{"compound": "AsN2Th2", "space_group": "I4/mmm", "system": "at 2 GPa", "method": "PBEsol", "volume [A^3/atom]": 19.6}
{"compound": "ClCu3S3Te", "space_group": "R3m", "system": "+2% biaxial strain in the (0001) plane", "method": "WC", "remark": "doubtful", "hole effective mass mh* harmonically averaged over directions [m_e]": 0.834}
{"compound": "LaLuO3", "space_group": "P3m1", "system": "-1% biaxial strain in the (0001) plane", "method": "LDA", "theoretical direct band gap [eV]": 4.326, "observed": "unstrained LaLuO3 (perovskite, Pnma): optical gap = 5.6 eV"}
{"compound": "In2GaAs3", "space_group": "P3m1", "system": "+4.5% biaxial strain in the (0001) plane, other dimensions held", "method": "PET-OMat-S+D3(BJ) (machine-learned potential)", "remark": "without LO-TO splitting", "highest phonon wavenumber at q = 0 (without LO–TO splitting) [cm^-1]": 226}
{"compound": "ordered Mg0.75Cd0.125Zn0.125O", "space_group": "P4/mmm", "system": "+2% uniaxial strain along [001]", "method": "PBE", "hole effective mass mh* harmonically averaged over directions [m_e]": 0.631}
{"compound": "ordered Hf0.8Zr0.2S0.4Se1.6", "space_group": "P-3m1", "system": "at 6 GPa", "method": "PET-OMAD-S+D3(BJ) (machine-learned potential)", "volume [A^3/atom]": 20.0}
{"compound": "ordered Na0.75Li0.25NiF3", "space_group": "Pm", "method": "r2SCAN", "largest local spin magnetic moment μ_spin [Bohr magnetons]": 1.740}
{"compound": "ordered Hf0.6Ti0.4N", "space_group": "Immm", "method": "SevenNet-l3i5 (machine-learned potential)", "volume [A^3/atom]": 11.0}
{"compound": "BeCd3SeTe4Zn", "space_group": "C222", "method": "r2SCAN", "density [g/cc]": 5.565, "average nearest-neighbour interatomic distance [angstrom]": 2.596, "unit cell dimension a [angstrom]": 6.167, "lattice parameter b [angstrom]": 31.41, "lattice parameter c [angstrom]": 6.169, "mean distance between the beryllium site and the 4 closest atoms [angstrom]": 2.494}
{"compound": "NbW2Mo2", "space_group": "Fmmm", "system": "+2% biaxial strain in the (100) plane, other dimensions held", "method": "PET-MAD-S 1.6 (machine-learned potential)", "total energy per atom referenced to zero strain [meV/atom]": 17.45, "mean biaxial stress (tension positive) [GPa]": 8.491}
{"compound": "ordered Ge0.5Si0.5O2", "space_group": "C222_1", "system": "+2% uniaxial strain along [001]", "method": "PBEsol", "volume [A^3/atom]": 14.7}
{"compound": "AlGa2P3", "space_group": "Imm2", "system": "at 8 GPa", "method": "r2SCAN", "B0 [GPa]": 122}